DFT results

[r²SCAN+rVV10] Li₂CaGe₂ (I4/mmm, tetragonal): net magnetic moment μ = 0.00 μB/atom
[r²SCAN+D4] RhTe₆I₃ (R-3c, rhombohedral): me* = 0.34 m_0
[DFT-PBEsol] KBe₂P₂ (I4/mmm, tetragonal): line resistivity at 8 nm linewidth and 300 K (square cross-section) = 27.4 uOhm cm
[r²SCAN+rVV10] CsGaI₃ (R-3m, rhombohedral): volume per atom = 45.7 Å³/atom